Q: What does r2SCAN give for B located at the Σ7 (321)[-111] symmetrical tilt grain boundary in body-centred cubic Mo (interstitial site of lowest energy, 1 impurity atom per 0.93 nm²) (remark: this method missed its lab check)?
A: The segregation energy from an interstitial site in bulk Mo (negative if bound) is -2.86 eV.